Simulation summary

Calculations on the (2 1 0) surface of Er-Pt compound ErPt2 (space group Fd-3m) with r²SCAN yield a specific surface energy of 1.6 J/m2. With PBEsol, we obtain for the (1 1 3) surface of magnesium palladium phosphide Mg2Pd5P2 (space group P4/mmm) a specific surface energy of 1.4 J/m2. Calculations on the (10-13) surface of Lu-Ag-Ga compound Lu2AgGa3 (space group P3m1) with r²SCAN yield a specific surface energy of 1.3 J/m2. With r²SCAN, we obtain for the (1 0 7) surface of zirconium telluride ZrTe (space group I41md) a specific surface energy of 1.2 J/m2.